Compound, Space group, Case, Theory, Remark, Result
SiO2/GaN structure with polar interfaces, -, O atom (bonded to 1 Si at 1.58 Å and 1 Ga at 1.81 Å with an angle of 133°; 2.9 Å from the defect's centre; 3.2 Å into the amorphous SiO2 from the interface at the N face (000-1) of GaN) at interstitial H (charge -1; 4.0 Å into the amorphous SiO2 from the interface at the N face (000-1) of GaN) in a stack, HSE06 ΔSCF, atoms' shifts narrowly missed their lab check; one small model of the interface; atoms move off their sites; not converged with the cell's size, O 1s XPS peak shift toward higher binding energy from the average position inside the amorphous SiO2 before the defect is introduced -2.20 eV
diamond-cubic Ge, Fd-3m, Nb on Ge's site, r2SCAN meta-GGA, this charge state isn't settled, Bader charge of the Nb atom in charge state -2 0.88 e
O interstitial in amorphous In-Zn-O (In:Zn = 1:3), -, "charge -1, with O bonded to Zn at 1.98 Å, Zn at 1.99 Å, Zn at 2.03 Å, In at 2.37 Å", r2SCAN meta-GGA, a learned potential made the glass, QTAIM charge of that O atom -1.22 e
(CH3)3CN(ads) on Mo(110), -, surface cell area 1.75 nm², rev-vdW-DF2, "not checked against measurements; the surface itself rearranges; a forced packing, past saturation", "ΔE_f per adsorbate at θ = 4.6 nm⁻² (ref. CH4(g), NH3(g), H2(g)) 1.90 eV; ΔE_f per adsorbate at θ = 5.1 nm⁻² (ref. CH4(g), NH3(g), H2(g)) 2.49 eV"
Ti(N(CH3)2)2 adsorbed on N/Ti-terminated TiN(100), -, -, optB88-vdW//rev-vdW-DF2, the same calculation in rev-vdW-DF2 missed its lab check, "formation energy relative to Ti(s), CH4(g), NH3(g) and H2(g) 1.40 eV"
wet-etch reaction in which HF in water breaks the Si-Si bond of silicon modeled as a Si(SiH3)(OH)2-SiH3 cluster, -, "1 M etchant, 3 more waters treated explicitly, associative channel", LC-ωPBE-D3(BJ)/SMD//B3LYP-D4, this method missed its lab check; the change with temperature is unreliable, per-bond log10 TST rate (rate in s⁻¹) for 1 M etchant at T = 80 °C -2.1
(101) face of alpha-cristobalite SiO2 carrying 4.9 hydroxyls per square nanometre as single silanols, -, "C atom (in C7H15N2, which has no bond to the surface; bonded to H and 2 C) of reacted N,N'-dimethyl-2,4-pentanediimine (enamine) (turned into C7H15N2 (with H from the slab, with no bond to the surface)), coverage 0.61 × 10¹⁴ cm⁻²", PBEsol ΔSCF on r²SCAN+rVV10 geometries, not checked against measurements; other products may be lower, core-level C 1s binding-energy shift (relative to C bonded to H and 2 C in gaseous Hnacnac) 1.10 eV
an isolated pair of neutral Ge and Zr atoms, -, "lowest electronic state found, relative to the separate atoms", scalar-relativistic LDA, not checked against measurements, interatomic potential at 2.2 Å -3.642 eV
a-Si3N4 surface bearing 4.3 NH2 groups and 4.3 NH groups per nm², -, "reaction [C2H3O2]* + HfCp(NMe2)3 → NMe2* + [C2H3O2]Hf(C5H5)(NMe2)2 (HfCp(NMe2)3 = (cyclopentadienyl)tris(dimethylamido)hafnium) at a full inhibitor layer of acetic acid (bound by AcOH + NH2* → C2H3O2* + NH3; 4.3 per nm²), 1.16 nm² supercell", HSE06-D3(BJ)//r²SCAN+rVV10, not checked against measurements; its edge-sharing tetrahedra may be unusually reactive; one patch of a glass that a learned potential made; the slab has a lower form, reaction energy from the separated reactants to the adsorbed products -1.11 eV; ΔE_rxn (separated reactants → separated products) -0.67 eV
hexagonal GaN, -, "La atom occupying a Ga lattice site, uncharged", DFT (PBEsol), "from a small supercell, whose images affect the defect strongly", smallest eigenvalue of the on-site force-constant matrix of La 16.4 eV/Å²; middle eigenvalue of the on-site force-constant matrix of La 17.2 eV/Å²; maximum principal value of the onsite force-constant tensor Φ_ii of the lanthanum atom 17.2 eV/Å²
amorphous-phase Ga2O3, -, "O atom (bonded to 3 Ga; 2.57 Å from the defect) at an O vacancy holding one H (charge +1; as H on metal; the missing O was bonded to 3 Ga; nearest metals Ga at 1.8 Å, Ga at 1.9 Å, Ga at 2.4 Å, Ga at 3.3 Å and Ga at 3.6 Å)", r2SCAN meta-GGA, such values missed their lab check; a learned potential made the glass, ¹⁷O QCC (C_Q) 4.43 MHz; EFG asymmetry parameter η 0.09
gas-phase reaction AlHBr2 → AlHBr + Br, -, -, a collision-limit estimate on ωB97M(2)//PBE0-D3(BJ), not checked against measurements, upper bound on log10(k∞/s⁻¹) at 200 °C -29.9; upper bound on log10(k∞/s⁻¹) at 300 °C -21.7; upper bound on log10(k∞/s⁻¹) at 400 °C -16.0
the gas-phase ion-pair formation e⁻ + ZrHCl3 → ZrCl3⁺ + H⁻ + e⁻, -, -, ωB97M-V//ωB97X-D3(BJ), not checked against measurements, thermochemical threshold at 0 K 10.04 eV
gas-phase addition of H2 to MoO2Br2 to form MoH(O)(OH)Br2, -, -, PBE0-D3(BJ)//ωB97X-D3(BJ), not checked against measurements, molar reaction enthalpy Δ_rH at T = 298 K 39.1 kJ mol⁻¹
Si–Si bond scission by OH⁻ in water for the silicon model cluster SiHF2–SiH3, -, "3 additional explicit water molecules, 1 M etchant, associative pathway, not the lowest path found", ωB97M-V/SMD//B3LYP-D4, "this method missed its lab check; rough, as a constrained structure stands in for a saddle", "ΔG‡(25 °C, largest rise from reactants or any earlier minimum) 49.0 kJ mol⁻¹"
isolated Kr⁰–Zr⁰ atom pair, -, "lowest electronic state found, relative to the separated-atom limit", scalar-relativistic PBE0, not checked against measurements, interatomic potential at 0.7 Å 707.5 eV; interatomic potential at 0.8 Å 446.3 eV; interatomic potential at 0.9 Å 292.9 eV; interatomic potential at 1 Å 195.6 eV; interatomic potential at 1.1 Å 132.7 eV; interatomic potential at 1.2 Å 91.06 eV
C, "Fd-3m, no. 227", "Sn_C at a 60-degree perfect dislocation, Burgers vector 1/2⟨110⟩, line along ⟨110⟩, glide plane (111), core structure: glide set, with a 5/7 ring and its core atoms paired along the line, one defect per 10.1 Å of line", HSE06 on r²SCAN geometries, the same calculation in r2SCAN missed its lab check in Si, "segregation energy to the dislocation for charge state 0, sign chosen so that positive means attraction 7.76 eV"
"substitutional C_O in the a-SiO2-based stack between TaN(001) electrodes, O excess 4.0 nm⁻²", -, "interface #1, 2.3 Å from the electrode's outermost atomic layer, first shell of 1 Si and 1 Ta, 8.0×10¹³/cm²", HSE06 hybrid DFT, one site in one model; only its sign was checked against measurements, "change in n-type Schottky barrier height, ΔSBH_n (positive with rising EWF) 0.20 eV"
gaseous Rh(iPr-amd)(CO)2, -, "name: dicarbonyl(N,N'-diisopropylacetamidinato)rhodium", ωB97M-V without VV10//ωB97X-D3(BJ), -, μ_tot 3.63 D
amorphous In-Ga-Zn-O (In:Ga:Zn = 4:1:1), -, "12 O atoms (those within 4 Å of the defect) at an O vacancy holding one H (charge -1; as H on metal; the missing O was bonded to 4 In; nearest metals In at 1.8 Å, In at 2.0 Å, In at 2.6 Å, In at 2.8 Å and In at 3.4 Å)", r2SCAN meta-GGA, "not checked against measurements; a learned potential made the glass; it may ionize in a larger cell; metals trap two of the electrons, and in HSE06 such forms are almost never as stable as charge +1; without the cell's charged background, about 0.2 eV higher per unit of positive charge", average initial-state O 1s core-level binding energy shift relative to the same atoms in the defect-free structure 0.07 eV
Al(CH3)I* decomposition to AlI* + CH3* on an Al-terminated γ-TiAl(110) slab, -, -, RPBE//rev-vdW-DF2, this method puts whole depositions too far uphill, "surface reaction energy ΔE, each adsorbate in its own cell 0.26 eV"
W, "Im-3m, no. 229", "biaxial tension, ε_xx = ε_yy, σ_zz = 0, z ⊥ (111)", r2SCAN meta-GGA, -, mean in-plane true stress σ_∥ (biaxial ε = 0.8%) 4.52 GPa; mean in-plane true stress σ_∥ (biaxial ε = 2%) 10.9 GPa; mean in-plane true stress σ_∥ (biaxial ε = 4%) 20.6 GPa; mean in-plane true stress σ_∥ (biaxial ε = 6%) 29.3 GPa; mean in-plane true stress σ_∥ (biaxial ε = 8%) 36.5 GPa; mean in-plane true stress σ_∥ (biaxial ε = 10%) 42.2 GPa
a-In-Ga-Zn-O (In:Ga:Zn = 1:3:2) containing an F_i defect, -, "fluoride site in the -1 state, F bound to 3 Zn (1.97, 2.03, 2.15 Å), E_F at the CB edge, vs. ½F2", DD-PBE0, a learned potential made the glass; not checked against measurements; one site in one model, energy of formation for charge state -1 -3.67 eV
dissociation of an isolated FeI(CO)2 molecule into Fe(CO)2 and I⁻ upon capture of a free electron, -, -, PBE0-D3(BJ)//ωB97X-D3(BJ), not checked against measurements, thermochemical threshold at 0 K 0.12 eV